r2SCAN on HSE06 geometries predicts that the (Ga_Si–B_Si) defect complex in diamond cubic Si (charge -1, spin 1/2, about C3v symmetry, nucleus: Si with 4 Si at 2.36 to 2.37 Å, 6.08 Å from the atom with the most spin, mean of 3 alike) (remark: probably depends on the cell's size) has an integrated spin magnetization in the atom's Voronoi volume of 0.020 electrons.